Computed values

formula  space group  method  remark  result
TbTiSi  P4/nmm  r²SCAN  4f moments left out  net spin moment 0.1 μ_B/atom
Bi4SeS2  R-3m  Meep, on r2SCAN+D4  -  ER of the wire-grid polarizer (WGP) at 248 nm 21.6 dB; wire-grid transmittance T at λ = 248 nm 53 %
AgCuZnSiTe4  I-4  r²SCAN  -  optical dielectric constant calculated with r2SCAN 10.79
ordered Mg0.75Zn0.25S  P-43m  r²SCAN  without LO-TO splitting  ω_max(Γ) 346 1/cm
Cu2SiSe3  Cc  perturbation theory (r2SCAN)  -  electronic dielectric constant supplied to AMSET 10.2
SiTe  R3m  HSE  -  calculated smallest direct band-gap energy E_g,dir 0.40 eV
InTa3O9  P21/m  the Bethe-Salpeter equation for an X-ray absorption spectrum (on r2SCAN's bands)  at one of O's 6 sites  X-ray absorption cross section at the first maximum of the oxygen K edge from the Bethe–Salpeter equation 1.98 Mb
Ti6Rh7Ga16  Fm-3m  r²SCAN  -  formation energy from the elements -0.6 eV/atom